Calculated properties

Task: estimate the r2SCAN result for LiZrPdGa (I-4m2, no. 119).
Answer: crystallographic density D_x 7.282 g cm⁻³, mean nearest-neighbour (NN) spacing 2.728 Å and avg. distance from Pd to its 8 NNs 2.728 Å

Task: estimate the r2SCAN result for SrGe4O9 (C2, no. 5).
Answer: calculated smallest direct gap 3.859 eV

Task: estimate the PBEsol result for thallium hafnium bromide (Tl2HfBr6) (C2/m, no. 12).
Answer: volume per atom 32 Å3/atom

Q: What does HSE06 give for Al3N2Sb (P3m1, no. 156) (remark: doubtful)?
A: The DOS within ~0.4 eV of E_F is 0.141 states/eV per atom.

Task: estimate the r2SCAN result for CaLaAl2Si2 (P-3m1, no. 164).
Answer: formation energy -0.6 eV atom⁻¹

Q: What does HSE06 give for CuHg2InTeS3 (P1) (on the lattice of CuHg2GaTeS3)?
A: The calculated smallest direct gap is 0.774 eV.

Task: estimate the HSE06 result for D022 VPt3 (I4/mmm, no. 139) (+1.5% uniaxial strain along [110], other dimensions held).
Answer: lowest zone-centre optic mode frequency (negative when imaginary) 79.95 cm⁻¹

Q: What does PBEsol give for NbMnGa (I4mm)?
A: The DOS within ~0.2 eV of E_F is 1.111 states/eV per atom, the average v_F is 1.926 10⁵ m/s, the spin polarization ratio near the Fermi energy is -3.34 %, the VRH shear modulus G is 52.08 GPa, the Young's modulus E in the Hill approximation is 142.6 GPa and the elastic tensor component C11 is 259.9 GPa.

Task: estimate the HSE06+D3(BJ) result for ZrTiSnS6 (P3m1, no. 156) (-2% uniaxial strain along [11-20]).
Answer: calculated band gap E_g 1.0 eV

Q: What does PET-MAD-S 1.6 (machine-learned potential) give for PtRhB2 (I-4m2, no. 119) (at 3 GPa) (remark: without LO-TO splitting)?
A: The maximum zone-center phonon frequency (no LO-TO splitting) is 869 cm⁻¹.

Task: estimate the HSE06 result for KMg4Sb3 (R-3m, no. 166) (+2% biaxial strain in the (0001) plane).
Answer: calculated smallest direct gap 1.166 eV, strain energy per atom 6.333 meV atom⁻¹ and direction-averaged in-plane stress σ_ip (positive for tension) 1.602 GPa

Task: estimate the MACE-MPA-0 (machine-learned potential) result for CoRh3Fe2Ga2 (Fmmm, no. 69).
Answer: VRH shear modulus G 75.47 GPa, Young's modulus E in the Hill approximation 202.4 GPa, highest Γ-point phonon frequency of the simulation cell 265.2 cm⁻¹, mixing energy relative to Co2FeGa and Rh2FeGa in the P4/mmm structure 22.66 meV atom⁻¹, ν_VRH 0.341 and longitudinal wave velocity of the polycrystalline aggregate 5.723 km/s